Calculated properties

- tetragonal MoSi2 (I4/mmm), decohesion at a (001) layer of vanadium atoms substituting for molybdenum, C11b structure, 2.44 V per nm² or 1 per 4 primitive cells of the plane, neutral cell, cut between atomic planes 1.33 Å apart, with Si outermost on both sides: r²SCAN (remark: not checked against measurements) change in the rigid work of separation per V atom (from the pure crystal's) -0.15 eV, peak traction (in rigid separation) 34.5 GPa, relative change in the peak traction (from the pure crystal's) -2.4 %